formula, space group, method, result
AgBeAlTe3, P21, r2SCAN+rVV10, "electron mass in the lightest direction 0.41 mₑ; electron mass in the heaviest direction 0.65 mₑ; electrons' distance to the next band at their edge 0.44 eV; electrons' least distance to the next band, among the states near their edge 0.29 eV; distance from the electrons' edge to the other spin's 0.00 eV; hole mass in the lightest direction 0.37 mₑ"
Zn3Mg7O10, Pmmn, "a calculation of effective masses (r2SCAN on HSE06's structure, without spin-orbit coupling)", "electron mass in the lightest direction 0.34 mₑ; electron mass in the heaviest direction 29.49 mₑ; density-of-states mass of the electrons 0.56 mₑ; electrons' distance to the next band at their edge 0.51 eV; electrons' least distance to the next band, among the states near their edge 0.46 eV; distance from the electrons' edge to the other spin's 0.00 eV"